Simulation summary

Task: estimate the GGA-PBE result for La6LuO12Y (R-3, #148).
Answer: mixing energy relative to La3YO6 and La3LuO6 in the R-3 structure 4.773 meV per atom